lammerite (copper arsenate) [P2_1/c, no. 14] | r²SCAN+U | calculated bandgap energy 2.10 eV